| Compound | Space group | Case | Theory | Remark | Ratio to the clean film's ballistic conductance (along the same crystal direction) |
|---|---|---|---|---|---|
| NbAs | I41md | free-standing 0.68 nm thick (112) film, 6 atomic layers, unlike faces with the top one Nb-terminated, with 3.2 O atoms/nm² adsorbed in an ordered layer on the top face, 300 K, current along [11-1] | r2SCAN | not checked against measurements; magnetic here, unlike the bulk, perhaps spuriously; functionals differ widely on its moments; very sensitive to the Fermi level; for the clean film: gapped, so only thermal carriers conduct and the value is very unsure | 0.868 |
| ScAl3 | Pm-3m, No. 221 | freestanding 0.71-nm-thick (111)-oriented thin film, 3-atomic-layer slab, ordered O adsorption on the top side at a coverage of 3.5 × 10¹⁴ atoms/cm², conduction along [1-21] at 300 K | RPBE on rescaled r²SCAN geometries | not checked against measurements; for the clean film: very sensitive to the Fermi level | 1.24 |
| Co | P6_3/mmc, No. 194 | freestanding 1.19-nm-thick (0001)-oriented thin film, 6-atomic-layer slab, ordered H adsorption on the top side at a coverage of 9.6 × 10¹⁴ atoms/cm², conduction along [11-20] at 300 K | RPBE on rescaled PBEsol geometries | not checked against measurements; for the clean film: a lower magnetic state may have been missed | 0.811 |